Calculated properties

BeCoRhO₄ (#62) by r2SCAN+U => volume 9.5 Å³/atom